First-principles data

At the DD-PBE0 on HSE06 geometries level, scandium at a substitutional site in diamond cubic Si (Fd-3m, #227) (charge 0, spin 1/2, about Cs symmetry, nucleus: Si with 4 Si at 2.35 to 2.36 Å, 3.39 Å from the atom with the most spin, mean of 3 alike) (remark: sensitive to the k-mesh) shows a ∫(ρ↑ − ρ↓) dV over the atom's Voronoi cell of 0.032 electrons.